MS0 run on Mg2Pb2SnS5 (R3m) finished: mean electron mass = 0.35 electron masses
DFT-PBEsol run on La1 O3 Sc1 (P-6m2, no. 187) finished: mean electron mass = 0.52 electron masses
DFT-r2SCAN run on rock-salt BaTe (Fm-3m), at 1 GPa finished: mean electron mass = 0.37 electron masses
MS1 run on Be1 Hg4 S5 (I-4, no. 82) finished: mean electron mass = 0.07 electron masses
DFT-PBEsol run on scheelite-type CaMoO4 (I41/a) finished: mean electron mass = 2.67 electron masses
vdW-DF2 run on Ga5 P4 Sb1 (Cm, no. 8) (remark: doubtful) finished: mean electron mass = 0.19 electron masses
DFT-r2SCAN run on Ca2 Ge1 Se4 (Ama2, no. 40) finished: mean electron mass = 0.44 electron masses
DFT-PBEsol run on Be2 Hg1 Te4 Zn1 (Cm, no. 8) (remark: doubtful) finished: mean electron mass = 0.22 electron masses
DFT-PBEsol run on BaCa2Pb3S6 (C2/m) finished: mean electron mass = 0.28 electron masses
mBJ run on LiScNiSi (F-43m) finished: mean electron mass = 0.87 electron masses
DFT-r2SCAN run on As1 Cs4 P3 Si2 (Cm, no. 8) finished: mean electron mass = 0.57 electron masses
SOGGA11 run on Ga1 Sc1 Te3 (Cmc2_1, no. 36) finished: mean electron mass = 0.37 electron masses